{"formula": "monoclinic zirconium(IV) oxide", "sg": "P21/c", "case": "complex formed by an interstitial H atom and substitutional C on the O site", "xc": "PBE0", "remark": "C_O–H_i(+7) may not be converged; C_O(+6) may not be converged", "Eb (energy cost of separating the pair) for C_O•••••• + H_i• ⇌ (C_O–H_i)••••••• [eV]": -0.56}